Within r2SCAN, Ba2ZnH6 [Fm-3m] (gap: own, wavelength: 589, thickness: 500) is found to have a calculated EP at the smallest direct gap of 2.21 eV.
Within r²SCAN+rVV10, Cs2CuSbCl6 [Fm-3m] is found to have a calculated EP at the smallest direct gap of 1.03 eV.
Within r²SCAN+D3, NbS2I2 [C2/m] is found to have a calculated EP at the smallest direct gap of 0.00 eV.
GaGeSiP [R3m] was studied in r2SCAN, where its calculated EP at the smallest direct gap equals 0.03 eV.
Sr2NCl [R-3m] was studied in r2SCAN, where its calculated EP at the smallest direct gap equals 0.52 eV.
Within r2SCAN, K4ZnAs2 [R-3m] is found to have a calculated EP at the smallest direct gap of 0.00 eV.
Ba2NCl [R-3m] was studied in r²SCAN+rVV10, where its calculated EP at the smallest direct gap equals 0.01 eV.
Within r²SCAN+rVV10, α-Cs3Sb2Cl9 [P-3m1] is found to have a calculated EP at the smallest direct gap of 2.15 eV.
Hg6(PF6)Te4F3 [I4/m] was studied in r2SCAN, where its calculated EP at the smallest direct gap equals 0.08 eV.
Within r2SCAN, Ca2P2Se6 [P21/c] is found to have a calculated EP at the smallest direct gap of 0.23 eV.
CsBeAs [P63/mmc] was studied in r²SCAN+rVV10, where its calculated EP at the smallest direct gap equals 1.18 eV.
CaAl2P2 [R-3m] was studied in r2SCAN, where its calculated EP at the smallest direct gap equals 0.40 eV.
MgCdSn2P4 [I-4] was studied in r2SCAN, where its calculated EP at the smallest direct gap equals 3.59 eV and its calculated absorption onset offset E_onset − Eg equals 0.10 eV.
Within r2SCAN, Li2TiTe3 [C2/m] (gap: HSE06, wavelength: 589, thickness: 500) is found to have a calculated EP at the smallest direct gap of 0.65 eV.
Within r2SCAN, Li4Mg2ON2 [P-3m1] (gap: HSE06, wavelength: 589, thickness: 500) is found to have a calculated EP at the smallest direct gap of 4.78 eV.
CsPdTlAs2 [Cmcm] (gap: HSE06, wavelength: 589, thickness: 500) was studied in r²SCAN+rVV10, where its calculated EP at the smallest direct gap equals 1.20 eV.